{"formula": "Al8Mo3", "sg": "C2/m", "case": "0.2 at.% excess Mo, cell with β = 101°", "xc": "r2SCAN + dilute-defect thermodynamics", "remark": "this method missed its lab check on diffusion in compounds; a lower path may exist", "Ea = E_f + Em for diffusion along [001] mediated by Mo antisite-vacancy pairs at 300 °C, effective value [eV]": 2.88, "c-axis effective activation energy for diffusion mediated by Mo interstitials at 300 °C, E_f + Em [eV]": 5.25}